Relaxed structures from a DFT study of Ni on Al's site at the antiphase boundary on (110) in RhAl (Pm-3m)

They can include metastable forms and reference structures, such as a clean host or a free molecule. Learned potentials proposed many of the starting structures, and made any amorphous part.

A guest at one site (Al65NiRh66, net moment 1.5 μB), relaxed in r2SCAN:
132
Lattice="0 8.4251 0 -8.9361 0 0 -1.4894 0.828 23.3657" pbc="T T T"
Rh -8.933 1.667 0.919
Rh -5.955 1.667 0.919
Rh -2.976 1.667 0.919
Al -7.444 3.773 0.923
Al -4.465 3.773 0.922
Al -1.486 3.773 0.922
Rh -8.933 5.88 0.919
Rh -5.954 5.88 0.919
Rh -2.976 5.88 0.919
Al -7.444 7.986 0.924
Al -4.465 7.986 0.924
Al -1.486 7.986 0.924
Al -7.444 1.668 3.034
Al -4.465 1.668 3.035
Al -1.487 1.668 3.034
Rh -8.933 3.776 3.018
Rh -5.954 3.776 3.018
Rh -2.976 3.776 3.018
Al -7.444 5.882 3.035
Al -4.465 5.882 3.035
Al -1.486 5.882 3.035
Rh -8.934 7.988 3.021
Rh -5.954 7.988 3.021
Rh -2.977 7.988 3.021
Rh -8.934 1.669 5.115
Rh -5.954 1.669 5.117
Rh -2.978 1.669 5.117
Al -7.443 3.774 5.144
Al -4.465 3.774 5.144
Al -1.487 3.774 5.144
Rh -8.934 5.881 5.119
Rh -5.955 5.882 5.118
Rh -2.977 5.883 5.118
Al -7.444 7.986 5.151
Al -4.465 7.987 5.157
Al -1.487 7.986 5.151
Rh -8.933 3.766 7.196
Rh -5.953 3.767 7.201
Rh -2.977 3.767 7.201
Rh -8.933 7.98 7.208
Rh -5.959 7.98 7.212
Rh -2.971 7.98 7.213
Al -7.442 1.659 7.268
Al -4.465 1.656 7.281
Al -1.488 1.659 7.268
Al -7.444 5.875 7.277
Al -4.465 5.875 7.276
Al -1.486 5.875 7.277
Rh -8.932 1.635 9.277
Rh -5.963 1.585 9.31
Rh -2.964 1.584 9.311
Rh -8.932 5.797 9.306
Rh -5.952 5.803 9.305
Rh -2.976 5.803 9.305
Al -7.434 3.722 9.381
Al -4.466 3.709 9.389
Al -1.497 3.722 9.381
Al -7.478 7.939 9.44
Al -4.466 7.929 9.401
Al -1.452 7.938 9.44
Ni -8.935 0.425 11.497
Al -5.995 0.456 11.614
Al -2.934 0.456 11.615
Al -8.933 4.668 11.611
Al -5.952 4.668 11.61
Al -2.977 4.668 11.61
Rh -7.458 2.586 11.676
Rh -4.466 2.575 11.686
Rh -1.473 2.586 11.675
Rh -7.445 6.763 11.709
Rh -4.467 6.799 11.691
Rh -1.487 6.762 11.71
Al -8.934 2.472 13.7
Al -5.961 2.501 13.714
Al -2.97 2.501 13.714
Al -8.933 6.731 13.723
Al -5.955 6.714 13.724
Al -2.976 6.713 13.724
Rh -7.445 4.603 13.795
Rh -4.465 4.604 13.794
Rh -1.485 4.602 13.796
Rh -7.442 8.817 13.792
Rh -4.465 8.823 13.787
Rh -1.489 8.817 13.794
Al -8.933 4.595 15.847
Al -5.955 4.597 15.849
Al -2.974 4.596 15.849
Al -8.933 8.811 15.844
Al -5.961 8.81 15.837
Al -2.969 8.81 15.837
Rh -7.444 2.492 15.877
Rh -4.464 2.489 15.876
Rh -1.485 2.492 15.877
Rh -7.445 6.696 15.883
Rh -4.465 6.702 15.877
Rh -1.485 6.696 15.884
Al -8.933 2.489 17.958
Al -5.955 2.488 17.956
Al -2.975 2.488 17.956
Rh -7.443 4.593 17.979
Rh -4.465 4.595 17.975
Rh -1.486 4.593 17.979
Al -8.933 6.701 17.96
Al -5.954 6.702 17.959
Al -2.975 6.702 17.959
Rh -7.443 8.807 17.974
Rh -4.465 8.807 17.971
Rh -1.486 8.807 17.974
Rh -7.443 2.489 20.076
Rh -4.465 2.489 20.074
Rh -1.486 2.489 20.076
Al -8.933 4.596 20.072
Al -5.954 4.596 20.071
Al -2.976 4.596 20.071
Rh -7.444 6.703 20.076
Rh -4.465 6.703 20.075
Rh -1.486 6.703 20.076
Al -8.933 8.809 20.07
Al -5.954 8.809 20.069
Al -2.976 8.809 20.069
Al -8.933 2.492 22.18
Al -5.954 2.492 22.179
Al -2.976 2.492 22.179
Rh -7.444 4.599 22.181
Rh -4.465 4.599 22.18
Rh -1.486 4.599 22.18
Al -8.933 6.705 22.18
Al -5.954 6.705 22.18
Al -2.976 6.705 22.18
Rh -7.444 8.811 22.18
Rh -4.465 8.811 22.18
Rh -1.486 8.811 22.18

A guest at one site (Al65NiRh66, net moment 1.3 μB), relaxed in r2SCAN:
132
Lattice="0 8.4251 0 -8.9361 0 0 -1.4894 0.828 23.3657" pbc="T T T"
Rh -8.933 1.667 0.917
Rh -5.954 1.667 0.917
Rh -2.976 1.667 0.917
Al -7.444 3.773 0.921
Al -4.465 3.773 0.921
Al -1.487 3.773 0.921
Rh -8.933 5.879 0.917
Rh -5.955 5.879 0.918
Rh -2.976 5.879 0.917
Al -7.444 7.985 0.921
Al -4.465 7.985 0.921
Al -1.487 7.985 0.921
Al -7.444 1.666 3.033
Al -4.466 1.666 3.033
Al -1.487 1.666 3.033
Rh -8.934 3.773 3.017
Rh -5.955 3.773 3.018
Rh -2.976 3.773 3.018
Al -7.444 5.879 3.033
Al -4.466 5.879 3.033
Al -1.486 5.879 3.033
Rh -8.933 7.986 3.017
Rh -5.955 7.986 3.018
Rh -2.976 7.986 3.018
Rh -8.934 1.664 5.115
Rh -5.955 1.664 5.116
Rh -2.976 1.664 5.115
Al -7.444 3.769 5.145
Al -4.466 3.769 5.144
Al -1.486 3.769 5.145
Rh -8.934 5.878 5.116
Rh -5.955 5.877 5.115
Rh -2.976 5.877 5.115
Al -7.444 7.981 5.145
Al -4.466 7.982 5.145
Al -1.486 7.981 5.145
Rh -8.934 3.758 7.202
Rh -5.955 3.758 7.201
Rh -2.976 3.758 7.201
Rh -8.933 7.971 7.203
Rh -5.954 7.972 7.203
Rh -2.976 7.972 7.203
Al -7.445 1.651 7.275
Al -4.465 1.653 7.276
Al -1.485 1.651 7.275
Al -7.444 5.863 7.276
Al -4.465 5.864 7.271
Al -1.485 5.864 7.275
Rh -8.933 1.576 9.309
Rh -5.959 1.578 9.31
Rh -2.969 1.579 9.309
Rh -8.931 5.781 9.31
Rh -5.951 5.788 9.303
Rh -2.976 5.788 9.303
Al -7.442 3.698 9.394
Al -4.466 3.696 9.391
Al -1.488 3.699 9.395
Al -7.449 7.912 9.395
Al -4.466 7.914 9.391
Al -1.482 7.912 9.395
Al -8.933 0.481 11.643
Al -5.959 0.463 11.611
Al -2.97 0.464 11.612
Al -8.933 4.663 11.631
Al -5.955 4.674 11.61
Al -2.974 4.673 11.611
Rh -7.445 2.585 11.688
Rh -4.467 2.584 11.701
Rh -1.484 2.585 11.689
Rh -7.446 6.796 11.681
Rh -4.466 6.798 11.691
Rh -1.488 6.796 11.682
Ni -8.933 2.513 13.733
Al -5.981 2.507 13.729
Al -2.95 2.507 13.728
Al -8.934 6.72 13.724
Al -5.966 6.72 13.725
Al -2.964 6.721 13.725
Rh -7.435 4.615 13.783
Rh -4.465 4.617 13.793
Rh -1.496 4.615 13.784
Rh -7.435 8.82 13.788
Rh -4.465 8.824 13.793
Rh -1.495 8.821 13.789
Al -8.933 4.576 15.82
Al -5.961 4.603 15.846
Al -2.969 4.603 15.846
Al -8.933 8.842 15.824
Al -5.958 8.816 15.847
Al -2.971 8.816 15.847
Rh -7.433 2.494 15.885
Rh -4.464 2.497 15.877
Rh -1.496 2.495 15.887
Rh -7.447 6.707 15.885
Rh -4.464 6.707 15.88
Rh -1.482 6.707 15.886
Al -8.933 2.494 17.951
Al -5.958 2.494 17.953
Al -2.972 2.494 17.953
Rh -7.445 4.603 17.979
Rh -4.465 4.6 17.974
Rh -1.485 4.603 17.98
Al -8.933 6.706 17.957
Al -5.957 6.707 17.959
Al -2.973 6.707 17.959
Rh -7.445 8.808 17.98
Rh -4.465 8.81 17.974
Rh -1.484 8.808 17.98
Rh -7.444 2.493 20.074
Rh -4.465 2.493 20.071
Rh -1.485 2.493 20.075
Al -8.933 4.6 20.07
Al -5.955 4.599 20.067
Al -2.975 4.599 20.068
Rh -7.444 6.706 20.079
Rh -4.465 6.705 20.075
Rh -1.486 6.705 20.079
Al -8.933 8.812 20.07
Al -5.955 8.812 20.068
Al -2.975 8.812 20.068
Al -8.933 2.494 22.178
Al -5.954 2.494 22.176
Al -2.976 2.494 22.176
Rh -7.444 4.6 22.179
Rh -4.465 4.6 22.178
Rh -1.486 4.6 22.18
Al -8.933 6.706 22.179
Al -5.954 6.706 22.178
Al -2.976 6.706 22.178
Rh -7.444 8.813 22.179
Rh -4.465 8.813 22.178
Rh -1.486 8.813 22.18

A guest at one site (Al65NiRh66, net moment 1.3 μB), relaxed in r2SCAN:
132
Lattice="0 8.4251 0 -8.9361 0 0 -1.4894 0.828 23.3657" pbc="T T T"
Rh -8.934 1.666 0.917
Rh -5.955 1.666 0.917
Rh -2.976 1.666 0.916
Al -7.444 3.772 0.921
Al -4.465 3.772 0.92
Al -1.487 3.772 0.92
Rh -8.934 5.88 0.917
Rh -5.955 5.88 0.917
Rh -2.976 5.88 0.916
Al -7.444 7.985 0.92
Al -4.465 7.985 0.918
Al -1.487 7.985 0.919
Al -7.444 1.665 3.031
Al -4.466 1.665 3.031
Al -1.487 1.665 3.031
Rh -8.934 3.772 3.016
Rh -5.955 3.772 3.017
Rh -2.976 3.772 3.016
Al -7.444 5.878 3.031
Al -4.466 5.878 3.031
Al -1.487 5.878 3.031
Rh -8.934 7.985 3.016
Rh -5.955 7.985 3.016
Rh -2.976 7.985 3.017
Rh -8.934 1.663 5.114
Rh -5.955 1.663 5.114
Rh -2.977 1.663 5.114
Al -7.445 3.767 5.143
Al -4.466 3.767 5.143
Al -1.487 3.768 5.143
Rh -8.934 5.876 5.113
Rh -5.956 5.876 5.115
Rh -2.977 5.875 5.114
Al -7.444 7.98 5.143
Al -4.466 7.98 5.143
Al -1.487 7.98 5.143
Rh -8.934 3.757 7.2
Rh -5.955 3.756 7.201
Rh -2.977 3.756 7.2
Rh -8.934 7.97 7.2
Rh -5.955 7.969 7.202
Rh -2.976 7.969 7.201
Al -7.444 1.65 7.273
Al -4.466 1.649 7.273
Al -1.487 1.65 7.273
Al -7.444 5.862 7.272
Al -4.465 5.862 7.271
Al -1.486 5.862 7.272
Rh -8.933 1.574 9.305
Rh -5.953 1.574 9.306
Rh -2.976 1.573 9.306
Rh -8.933 5.788 9.303
Rh -5.953 5.786 9.304
Rh -2.975 5.786 9.303
Al -7.446 3.697 9.391
Al -4.466 3.696 9.39
Al -1.486 3.697 9.391
Al -7.444 7.91 9.392
Al -4.466 7.91 9.396
Al -1.487 7.91 9.393
Al -8.933 0.46 11.615
Al -5.959 0.462 11.622
Al -2.969 0.462 11.622
Al -8.933 4.677 11.613
Al -5.956 4.674 11.61
Al -2.973 4.674 11.611
Rh -7.449 2.586 11.69
Rh -4.466 2.582 11.693
Rh -1.482 2.587 11.69
Rh -7.445 6.793 11.689
Rh -4.465 6.796 11.695
Rh -1.485 6.793 11.689
Al -8.933 2.49 13.749
Al -5.959 2.508 13.727
Al -2.972 2.509 13.727
Al -8.933 6.745 13.748
Al -5.959 6.724 13.728
Al -2.971 6.724 13.728
Rh -7.446 4.616 13.783
Rh -4.465 4.615 13.793
Rh -1.484 4.616 13.784
Rh -7.441 8.828 13.785
Rh -4.465 8.827 13.803
Rh -1.489 8.83 13.786
Rh -7.434 2.508 15.875
Rh -4.464 2.499 15.88
Rh -1.496 2.506 15.876
Al -8.933 4.605 15.85
Al -5.965 4.603 15.851
Al -2.964 4.607 15.851
Rh -7.433 6.7 15.875
Rh -4.464 6.708 15.88
Rh -1.494 6.701 15.876
Ni -8.932 8.819 15.871
Al -5.987 8.819 15.854
Al -2.943 8.817 15.854
Al -8.932 2.468 17.931
Al -8.933 6.734 17.932
Al -5.959 2.494 17.956
Al -2.97 2.495 17.957
Rh -7.447 4.601 17.985
Rh -4.464 4.6 17.978
Rh -1.482 4.601 17.986
Al -5.958 6.708 17.957
Al -2.97 6.709 17.957
Rh -7.433 8.81 17.992
Rh -4.464 8.813 17.972
Rh -1.496 8.814 17.993
Rh -7.445 2.498 20.079
Rh -4.465 2.495 20.073
Rh -1.485 2.498 20.08
Al -8.933 4.601 20.068
Al -5.956 4.601 20.07
Al -2.973 4.601 20.07
Rh -7.445 6.702 20.08
Rh -4.464 6.705 20.073
Rh -1.484 6.702 20.08
Al -8.933 8.813 20.066
Al -5.956 8.813 20.064
Al -2.973 8.813 20.064
Al -8.933 2.494 22.177
Al -5.955 2.494 22.175
Al -2.975 2.494 22.175
Rh -7.444 4.6 22.183
Rh -4.465 4.601 22.178
Rh -1.487 4.601 22.183
Al -8.933 6.707 22.177
Al -5.955 6.707 22.175
Al -2.975 6.707 22.175
Rh -7.444 8.813 22.179
Rh -4.465 8.813 22.175
Rh -1.486 8.813 22.18

A guest at one site (Al65NiRh66, net moment 1 μB), relaxed in r2SCAN:
132
Lattice="0 8.4251 0 -8.9361 0 0 -1.4894 0.828 23.3657" pbc="T T T"
Rh -8.932 1.67 0.921
Rh -5.957 1.67 0.92
Rh -2.976 1.668 0.914
Al -7.444 3.772 0.917
Al -4.468 3.772 0.919
Al -1.484 3.772 0.919
Rh -8.932 5.874 0.921
Rh -5.957 5.874 0.921
Rh -2.976 5.877 0.914
Al -7.444 7.985 0.915
Al -4.469 7.985 0.91
Al -1.484 7.985 0.911
Al -7.444 1.665 3.029
Al -4.467 1.664 3.027
Al -1.486 1.664 3.027
Rh -8.934 3.772 3.02
Rh -5.956 3.772 3.019
Rh -2.977 3.772 3.015
Al -7.445 5.877 3.029
Al -4.467 5.878 3.027
Al -1.486 5.878 3.027
Rh -8.934 7.984 3.016
Rh -5.955 7.984 3.016
Rh -2.977 7.984 3.01
Rh -8.935 1.662 5.113
Rh -5.956 1.662 5.113
Rh -2.977 1.662 5.111
Al -7.445 3.767 5.142
Al -4.466 3.767 5.141
Al -1.488 3.767 5.141
Rh -8.935 5.875 5.113
Rh -5.956 5.875 5.113
Rh -2.977 5.875 5.111
Al -7.444 7.979 5.141
Al -4.466 7.979 5.139
Al -1.488 7.979 5.139
Rh -8.935 3.756 7.199
Rh -5.956 3.756 7.199
Rh -2.977 3.756 7.198
Rh -8.934 7.969 7.198
Rh -5.955 7.969 7.199
Rh -2.976 7.969 7.199
Al -7.444 1.649 7.27
Al -4.465 1.649 7.27
Al -1.487 1.649 7.269
Al -7.443 5.862 7.27
Al -4.466 5.862 7.27
Al -1.487 5.862 7.269
Rh -8.933 1.575 9.302
Rh -5.953 1.575 9.303
Rh -2.975 1.575 9.303
Rh -8.933 5.787 9.302
Rh -5.953 5.788 9.304
Rh -2.975 5.787 9.303
Al -7.445 3.697 9.387
Al -4.466 3.697 9.389
Al -1.487 3.697 9.388
Al -7.444 7.91 9.388
Al -4.466 7.91 9.388
Al -1.487 7.91 9.389
Al -8.933 0.463 11.609
Al -5.953 0.463 11.611
Al -2.976 0.462 11.611
Al -8.932 4.675 11.609
Al -5.953 4.675 11.61
Al -2.975 4.675 11.61
Rh -7.444 2.584 11.692
Rh -4.466 2.584 11.694
Rh -1.488 2.584 11.692
Rh -7.444 6.798 11.692
Rh -4.466 6.797 11.694
Rh -1.487 6.797 11.692
Al -8.933 2.511 13.727
Al -5.955 2.51 13.729
Al -2.974 2.51 13.729
Al -8.933 6.723 13.727
Al -5.955 6.724 13.729
Al -2.974 6.724 13.729
Rh -7.443 4.616 13.792
Rh -4.464 4.616 13.797
Rh -1.485 4.616 13.792
Rh -7.444 8.829 13.796
Rh -4.465 8.828 13.802
Rh -1.486 8.829 13.797
Rh -7.445 2.502 15.877
Rh -4.464 2.499 15.884
Rh -1.483 2.502 15.878
Al -8.932 4.606 15.856
Al -5.956 4.606 15.854
Al -2.972 4.606 15.855
Rh -7.444 6.707 15.877
Rh -4.463 6.709 15.884
Rh -1.483 6.706 15.878
Al -8.932 8.818 15.859
Al -5.956 8.818 15.863
Al -2.971 8.818 15.864
Al -8.932 2.469 17.992
Al -5.958 2.494 17.966
Al -2.97 2.494 17.967
Rh -7.446 4.601 17.967
Rh -4.464 4.601 17.977
Rh -1.482 4.601 17.968
Al -8.932 6.735 17.992
Al -5.958 6.709 17.967
Al -2.97 6.709 17.967
Rh -7.434 8.813 17.963
Rh -4.464 8.813 17.987
Rh -1.493 8.813 17.964
Rh -7.432 2.508 20.075
Rh -4.465 2.495 20.077
Rh -1.497 2.508 20.077
Al -8.933 4.6 20.073
Al -5.965 4.6 20.073
Al -2.964 4.601 20.072
Rh -7.433 6.692 20.075
Rh -4.465 6.705 20.077
Rh -1.496 6.692 20.077
Ni -8.933 8.813 20.076
Al -5.993 8.813 20.073
Al -2.936 8.813 20.073
Al -8.933 2.465 22.148
Al -8.933 6.735 22.148
Al -5.96 2.493 22.175
Al -2.971 2.493 22.175
Rh -7.448 4.6 22.19
Rh -4.465 4.6 22.181
Rh -1.483 4.6 22.191
Al -5.959 6.707 22.175
Al -2.971 6.707 22.175
Rh -7.435 8.812 22.195
Rh -4.465 8.813 22.171
Rh -1.496 8.812 22.197

A guest at one site (Al65NiRh66, net moment 1 μB), relaxed in r2SCAN:
132
Lattice="0 8.4251 0 -8.9361 0 0 -1.4894 0.828 23.3657" pbc="T T T"
Rh -8.943 1.666 0.934
Rh -5.947 1.666 0.932
Rh -2.976 1.666 0.909
Al -7.444 3.743 0.89
Al -4.471 3.771 0.917
Al -1.482 3.771 0.917
Rh -8.93 5.878 0.929
Rh -5.959 5.879 0.927
Rh -2.976 5.878 0.919
Al -7.444 8.012 0.891
Al -4.47 7.985 0.917
Al -1.482 7.985 0.917
Al -7.445 1.664 3.026
Al -4.469 1.664 3.02
Al -1.485 1.664 3.022
Rh -8.933 3.776 3.02
Rh -5.957 3.776 3.02
Rh -2.977 3.773 3.013
Al -7.445 5.877 3.028
Al -4.469 5.877 3.029
Al -1.485 5.877 3.03
Rh -8.932 7.98 3.02
Rh -5.958 7.98 3.02
Rh -2.977 7.983 3.013
Rh -8.934 1.662 5.113
Rh -5.956 1.662 5.113
Rh -2.977 1.662 5.107
Al -7.445 3.767 5.14
Al -4.467 3.766 5.138
Al -1.487 3.766 5.138
Rh -8.935 5.875 5.117
Rh -5.956 5.875 5.117
Rh -2.978 5.875 5.112
Al -7.445 7.979 5.14
Al -4.467 7.98 5.138
Al -1.487 7.98 5.138
Rh -8.934 3.755 7.199
Rh -5.955 3.756 7.199
Rh -2.977 3.756 7.197
Rh -8.935 7.969 7.199
Rh -5.955 7.969 7.199
Rh -2.977 7.969 7.197
Al -7.444 1.649 7.269
Al -4.465 1.649 7.267
Al -1.488 1.649 7.267
Al -7.444 5.861 7.27
Al -4.466 5.861 7.269
Al -1.487 5.861 7.268
Rh -8.933 1.575 9.302
Rh -5.953 1.575 9.302
Rh -2.975 1.575 9.302
Rh -8.933 5.787 9.302
Rh -5.954 5.788 9.303
Rh -2.975 5.787 9.302
Al -7.444 3.697 9.386
Al -4.466 3.697 9.386
Al -1.487 3.697 9.386
Al -7.444 7.91 9.386
Al -4.466 7.91 9.386
Al -1.487 7.91 9.386
Al -8.933 0.463 11.608
Al -5.954 0.463 11.608
Al -2.975 0.463 11.609
Al -8.933 4.675 11.608
Al -5.954 4.675 11.608
Al -2.975 4.675 11.608
Rh -7.444 2.585 11.693
Rh -4.466 2.585 11.692
Rh -1.488 2.585 11.692
Rh -7.444 6.798 11.692
Rh -4.466 6.797 11.692
Rh -1.487 6.797 11.692
Al -8.933 2.511 13.726
Al -5.953 2.511 13.727
Al -2.976 2.511 13.727
Al -8.933 6.724 13.725
Al -5.954 6.724 13.726
Al -2.975 6.723 13.725
Rh -7.442 4.616 13.795
Rh -4.464 4.616 13.798
Rh -1.485 4.616 13.796
Rh -7.442 8.83 13.795
Rh -4.464 8.829 13.798
Rh -1.486 8.829 13.796
Rh -7.443 2.498 15.881
Rh -4.464 2.498 15.887
Rh -1.485 2.498 15.882
Al -8.932 4.606 15.855
Al -5.954 4.605 15.857
Al -2.973 4.605 15.857
Rh -7.442 6.71 15.878
Rh -4.463 6.71 15.883
Rh -1.484 6.71 15.878
Al -8.932 8.818 15.855
Al -5.954 8.819 15.857
Al -2.973 8.819 15.857
Al -8.932 2.496 17.969
Al -5.956 2.496 17.973
Al -2.971 2.496 17.974
Rh -7.444 4.605 17.974
Rh -4.464 4.602 17.981
Rh -1.483 4.605 17.975
Al -8.932 6.708 17.967
Al -5.956 6.708 17.964
Al -2.972 6.708 17.965
Rh -7.444 8.809 17.974
Rh -4.464 8.812 17.981
Rh -1.483 8.809 17.975
Rh -7.434 2.494 20.061
Rh -4.465 2.494 20.086
Rh -1.494 2.494 20.062
Al -8.933 4.572 20.104
Al -5.959 4.6 20.077
Al -2.97 4.6 20.078
Rh -7.447 6.707 20.066
Rh -4.465 6.707 20.076
Rh -1.482 6.706 20.067
Al -8.933 8.842 20.104
Al -5.959 8.814 20.077
Al -2.97 8.814 20.078
Ni -8.933 2.494 22.18
Al -5.994 2.494 22.18
Al -2.936 2.494 22.18
Rh -7.433 4.615 22.179
Rh -4.465 4.601 22.18
Rh -1.497 4.615 22.181
Al -8.933 6.706 22.18
Al -5.965 6.706 22.18
Al -2.965 6.707 22.18
Rh -7.433 8.798 22.179
Rh -4.465 8.812 22.18
Rh -1.497 8.798 22.182
